Computed values

Ir (Fm-3m), cleavage on the (310) plane, cut between atomic planes 0.61 Å apart
functional: PBEsol on rescaled r²SCAN geometries
remark: not checked against measurements
relaxed work of separation (both faces together, in the 1×1 cell): 7.07 J/m²
rigid work of separation (both faces together, unrelaxed): 7.50 J/m²
peak traction (in rigid separation, estimated at r2SCAN's peak opening): 45.6 GPa

(2×1) Si(001) with H termination everywhere else, band of the rock of SiH3 bonded to Ge (2 modes per cell) at the reacting site after the step SiH3CH3(g) → SiH3* + CH3* (at neighbouring atoms of two dimers in one row (bare Ge and bare Ge)), 2.4 nm² per periodic cell
functional: rev-vdW-DF2
remark: not checked against measurements; the product may have lower forms
infrared intensity (per cell, field normal to the surface): 0.8 km/mol

amorphous In-Zn mixed oxide with a molar In-to-Zn ratio of 5:1, O atom (bonded to 2 In and 1 Zn at 1.93 to 2.13 Å), melt-quench model no. 1, without defects
functional: r²SCAN with semicore states
remark: such values missed their lab check; a learned potential made the glass
quadrupole coupling C_Q of ¹⁷O: 4.91 MHz

elementary step CHCCHCHC* + * → CCHCHC* + CH* on W(110)
functional: rev-vdW-DF2
remark: not checked against measurements
reaction energy (each species adsorbed separately): -0.34 eV

rutile (titanium dioxide), point defect Au_Ti
functional: r²SCAN with HSE06 band edges
remark: spin-orbit coupling matters here, and is left out; less sure for a partly filled d or f shell; a charge may not be stable; the host's gap is unsure
transition level above valence band (-1/-2): 2.23 eV
transition level below conduction band (-1/-2): 1.15 eV
transition level above valence band (-2/-3): 2.44 eV
transition level below conduction band (-2/-3): 0.94 eV

reaction TiCpCl* → Ti(Cp)* + Cl* on Al-terminated Al3Ti(110)
functional: rev-vdW-DF2
Ti-Cl distance in the transition state (breaking bond): 3.29 Å
magnitude of the transition state's imaginary frequency (rigid slab): 87 cm-1
net Bader charge on the adsorbate in the transition state: -0.35 e
zero-point correction to the forward barrier: -0.02 eV

CH4 adsorbed on aminated monoclinic HfO2(001), with 3.8 bridging NH2 and 3.8 bridging OH per nm², coverage 0.95 per nm², intact
functional: RPBE-D3//r²SCAN+rVV10
remark: not checked against measurements; the surface is metastable, as it has a lower form
adsorption energy (negative if bound): -0.24 eV

titanium aluminide (P4/mmm), one B atom captured by the Ti monovacancy, boron with 4 Ti and 8 Al in its coordination shell
functional: r²SCAN
remark: not checked against measurements; run without spin, though r2SCAN would give the crystal moments; it has a very soft mode at the vacancy, so its vibrations are rough
binding energy of interstitial B to the vacancy (positive if they attract, with zero-point energy): 0.32 eV

the gas-phase dissociative electron attachment e⁻ + HfCl2 → HfCl + Cl⁻
functional: r²SCAN-D4//ωB97X-D3(BJ)
remark: not checked against measurements
thermochemical threshold energy at 0 K: 1.83 eV

pristine Ru(0001), band of the symmetric N-C stretch of CH3 bonded to N (mixed with the rock of CH3 bonded to N; one mode per cell) at the reacting site before the step NMe2* + H* → HNMe2 (earlier: HNMe2 dissociates at a bond to H), 1.0 nm² per periodic cell
functional: r²SCAN+rVV10
remark: not checked against measurements
infrared intensity (per cell, field normal to the surface): 6.0 km/mol

amorphous InGaZnO4 of low density (5.53 g/cm³), Ga atom (bonded to 4 O; 3.87 Å from the defect) at an O vacancy (charge +2; the missing O was bonded to 1 In and 2 Ga; nearest metals In at 2.3 Å, Ga at 2.5 Å, Zn at 2.9 Å, Ga at 3.1 Å and Ga at 3.5 Å)
functional: LAK on r²SCAN geometries
remark: such values missed their lab check; a learned potential made the glass
quadrupole coupling C_Q of ⁷¹Ga: 11.7 MHz

monoclinic HfO2, space group P21/c, doped with indium (6.25% of cation sites) and containing 1.56% compensating oxygen vacancies, in-plane lattice fixed to the polar phase's (111) plane at -2% biaxial strain, most stable orientation of this phase, one Hf30In2O63 special quasirandom structure
functional: r²SCAN+rVV10
remark: not checked against measurements; the monoclinic phase is strongly distorted
shortest edge of the pseudocubic cell: 5.028 Å
middle edge of the pseudocubic cell: 5.143 Å
longest edge of the pseudocubic cell: 5.337 Å